First-principles data

Ba2Rh3Pt [R-3m, no. 166] by r2SCAN+rVV10 -> density 10.72 g/cm³, cohesive energy 5.05 eV/atom, states at Fermi level 0.781 per eV per atom